Computed values

| Formula | Space group | Functional | Result |
|---|---|---|---|
| Ag2BaGeS4 | I222, #23 | DFT-PBEsol | computed minimum direct energy gap 0.546 eV |
| Na2HOCl | P21/m | DFT-HSE06 | computed band gap 5.66 eV |